AlInNi$_2$O$_5$ in P-1 / r2SCAN+U / magnetic moment: 0.00 μB per atom
FKO$_2$Se in Pnma / r2SCAN meta-GGA / magnetic moment: 0.00 μB per atom
C$_{13}$MnTi$_{15}$ in R3m / GGA-PBEsol / magnetic moment: 0.00 μB per atom
Lu$_2$O$_4$Zn in Fddd / r2SCAN meta-GGA / magnetic moment: 0.00 μB per atom
ordered Zr$_{0.5}$Ti$_{0.5}$Zn$_2$ in F-43m / r2SCAN meta-GGA / magnetic moment: 0.42 μB per atom
MoNi$_2$P$_3$Zn in Pm / r2SCAN+rVV10 / magnetic moment: 0.00 μB per atom
MgN$_4$Ta$_2$ in P4$_1$22 / r2SCAN meta-GGA / magnetic moment: 0.00 μB per atom
BiLaO$_5$Ru in P2/m / r2SCAN+rVV10 / magnetic moment: 0.00 μB per atom
BeO$_4$S in I-4 / r2SCAN+rVV10 / magnetic moment: 0.00 μB per atom
AlLaMnO$_4$ in P1 / r2SCAN+U (remark: the magnetic order is undecided) / magnetic moment: 0.08 μB per atom
Ca2SnS4 in Fd-3m / r2SCAN+rVV10 / magnetic moment: 0.00 μB per atom
Bi$_2$InTe$_3$ in P2/m / r2SCAN+rVV10 / magnetic moment: 0.00 μB per atom
B$_3$O$_6$Y in P1 / r2SCAN+rVV10 / magnetic moment: 0.00 μB per atom
CuNiSi$_2$ in P-4m2 / r2SCAN meta-GGA / magnetic moment: 0.00 μB per atom
AuGeP in P2$_1$/c / r2SCAN+rVV10 / magnetic moment: 0.00 μB per atom
MnAlBO5 in P4/nmm / r2SCAN+U / magnetic moment: 0.00 μB per atom